DFT results

[HSE06+SOC] WO3 (P21/c), electrons: highest power factor over relaxation time (300 K) = 13 ×10¹⁰ W/(m K² s), highest power factor over relaxation time (600 K) = 29 ×10¹⁰ W/(m K² s), highest power factor over relaxation time (900 K) = 51 ×10¹⁰ W/(m K² s)